Computed values

In experiments on unstrained Ga2O3 (β, C2/m), the band gap is 4.85 eV.
Task: estimate the PBEsol result for monoclinic gallium(III) oxide (+2.4% isotropic strain within the (100) plane).
Answer: theoretical bandgap energy 2.1 eV

Task: estimate the r2SCAN result for LiSnAs (space group R$\bar{3}$m).
Answer: lowest q = 0 optical phonon frequency ν$_{opt}$ (minus sign if imaginary) 57.81 cm⁻¹

Q: What does PBEsol give for AgMgRhH$_{6}$ (space group F$\bar{4}$3m)?
A: The elastic modulus C$_{44}$ is 18.44 GPa, the VRH Poisson's ratio is 0.387, the speed of sound (longitudinal, polycrystalline) is 4.402 km/s, the transverse wave speed c$_{T}$ in a polycrystalline solid is 1.892 km/s and the elastic Debye temperature θ$_{D}$ is 314.7 K.

Q: What does PBEsol give for MgZn$_{5}$S$_{6}$ (space group P3m1)?
A: The ε(0) is 9.

Q: What does LDA give for Cd$_{4}$SeTe$_{3}$ (space group I$\bar{4}$2m)?
A: The theoretical bandgap energy is 0.5 eV.

Q: What does PET-OMAD-S (machine-learned potential) give for NbWGe (space group P$\bar{6}$2m)?
A: The G$_{Hill}$ is 98.60 GPa, the modulus of elasticity (Hill average) is 257.0 GPa, the elastic modulus C$_{11}$ is 358.7 GPa, the elastic modulus C$_{12}$ is 162.9 GPa, the elastic modulus C$_{13}$ is 157.8 GPa and the elastic modulus C$_{33}$ is 293.6 GPa.

Task: estimate the SevenNet-l3i5 (machine-learned potential) result for NbTi$_{3}$Si$_{4}$ (space group Pm).
Answer: G$_{Hill}$ 84.47 GPa, modulus of elasticity (Hill average) 215.3 GPa, VRH Poisson's ratio 0.275, speed of sound (longitudinal, polycrystalline) 7.521 km/s, transverse wave speed c$_{T}$ in a polycrystalline solid 4.192 km/s and elastic Debye temperature θ$_{D}$ 562.7 K

Q: What does HSE06+D3(BJ) give for NbVO$_{5}$ (space group Pmn2$_{1}$)?
A: The K$_{0}$ is 124 GPa.